Computed values

| formula | symmetry | method | density of electronic states g(E) within roughly 0.2 eV on either side of the Fermi level [states/eV per atom] | avg. Fermi velocity v_F [10⁵ m/s] | energy per atom referenced to the P63mc structure [meV atom⁻¹] |
|---|---|---|---|---|---|
| SiC | P-6m2 | GFN1-xTB (tight binding) | 0.403 | 5.711 | 1358 |